When Al3PSb2 (P3m1, trigonal) is calculated with PBEsol, the shear modulus (VRH average) is 32.08 GPa, the VRH Young's modulus is 81.83 GPa, the second-order elastic constant C11 is 107.4 GPa, the second-order elastic constant C12 is 38.22 GPa and the second-order elastic constant C13 is 33.65 GPa.